Calculated properties

At the HSE06-D3(BJ) on r2SCAN+rVV10 geometries level, 4L GaSe (AbbA BccB CbbC AccA stacking) (atomic planes listed from the bottom, A/B/C for anions and a/b/c for cations) (remark: not checked against measurements) shows an electrostatic potential difference (vacuum above minus vacuum below) of 0.0 mV and an out-of-plane 2D polarization (positive upward) of 0.000 pC/m.
At the r2SCAN+rVV10//rev-vdW-DF2 level, bond scission in SiH3CH3* to give CH3* and SiH3* on Si-terminated Mo3Si(110) with a pre-existing Br adlayer of 7.4 atoms per nm² (supercell area of 1.35 nm²) (remark: the same calculation in rev-vdW-DF2 missed its lab check on clean surfaces' barriers; the layer rearranges into a higher form than its reference, and a lower one may exist; an adsorbed state may be short-lived) shows a reverse reaction barrier with respect to separately adsorbed products of 0.11 eV.
At the RPBE on rescaled r2SCAN geometries level, a free-standing (101) slab, 0.33 nm thick, of diplatinum silicide (Pt2Si) [I4/mmm, tetragonal] (3-atomic-layer slab, Pt-terminated on both sides, unrelaxed spacing of 0.82 Å to the subsurface Si layer) shows a density of states at the Fermi level of 0.463 states/(eV atom).
At the rev-vdW-DF2//r2SCAN+rVV10 level, the reaction Pd* + en(g) → Pd(en)* (en = ethylenediamine) at a top Pd atom (originally bonded to 4 Cl) on α-PdCl2(110) (1.55 nm² supercell) (remark: not checked against measurements) shows a reaction energy of the ligand's uptake of -1.50 eV.